DFT results

rhombohedral CsGeCl3 (R3m)
functional: r2SCAN+rVV10
pressure derivative of the average refractive index (dn/dP): 138.99 10⁻³ per GPa
highest photoelastic stress coefficient: 70.12 per TPa
maximum M2 (longitudinal acoustic mode): 394.39 10⁻¹⁵ s³/kg
max. Brillouin FOM (n⁷p²/ρv): 6034 10⁻⁹ m² s/kg

orthorhombic MgTi5As2O16 (Cmmm)
functional: hybrid DFT (HSE06)
calculated minimum direct band gap: 3.29 eV